Task: estimate the r²SCAN+rVV10 result for monoclinic Cs1 Na1 Pa1 S3 (P21/m, No. 11).
Answer: magnitude of ms(Pa) with SOC 0.81 Bohr magnetons and net spin magnetisation including spin-orbit coupling 0.92 μB per formula unit

Q: What does r2SCAN give for monoclinic Cl1 Re3 S4 (P21/c, No. 14)?
A: The electron effective mass along a direction 26° from [101] is 1.3 m_e, the me* along b is 2.5 m_e and the electron effective mass along a direction 6° from [10−1] is 8.0 m_e.

Q: What does r2SCAN give for Ca5Ga2Sn5 (C2/m)?
A: The V/N is 27.2 Å^3/atom.

Task: estimate the r2SCAN result for cubic In1 Pt1 V6 (Pm-3, No. 200).
Answer: V–V nearest-neighbor distance 2.35 Å, minimum V–Pt interatomic distance 2.71 Å and minimum V–In interatomic distance 2.75 Å

Task: estimate the r²SCAN+rVV10 result for Rb3Ca2Br2Cl5 (I4/mmm).
Answer: electron density-of-states effective mass 0.42 m_e, effective density of states in the conduction band at 300 K 6.8e+18 cm⁻³, energy separation to the next conduction band 0.33 eV, hole mass 6.9 m_e, valence-band density-of-states effective mass 10 m_e and effective valence band density of states (300 K) 8.3e+20 cm⁻³

Task: estimate the r²SCAN+rVV10 result for triclinic C8H12FN7O3 (P-1, No. 2).
Answer: V/N 8.6 Å^3/atom

Task: estimate the r²SCAN+rVV10 result for rhombohedral Ag1 La1 Se1 Te1 (R-3m, No. 166).
Answer: density 6.45 g/cm³

Task: estimate the r²SCAN+rVV10 result for triclinic Br2 I1 In1 (P-1, No. 2).
Answer: In 5s electron count per atom (filled states) 1.0, DOS-weighted average of E − E_VBM over occupied In 5s states -5.63 eV, In 5p electron count per atom (filled states) 1.5, I 5p electron count per atom (filled states) 5.1, DOS-weighted average of E − E_VBM over occupied I 5p states -1.25 eV and Br 4p electron count per atom (filled states) 5.3

Task: estimate the r²SCAN+rVV10 result for Rb5Sb2Br2 (Cmce).
Answer: Sb–Sb nearest-neighbor distance 2.79 Å and minimum Rb–Br interatomic distance 3.49 Å

Q: What does r²SCAN+rVV10 give for monoclinic C8H8BrNOTe (C2/c, No. 15)?
A: The formation energy is -0.05 eV atom⁻¹.

Q: What does r2SCAN give for Au6In (R-3)?
A: The mean Bader basin volume V_Bader of Au is 18.5 Å³ and the mean Bader basin volume V_Bader of In is 16.5 Å³.

Task: estimate the r²SCAN+U result for Y3Fe2Ga3O12 (Ia-3d).
Answer: formation energy -2.79 eV atom⁻¹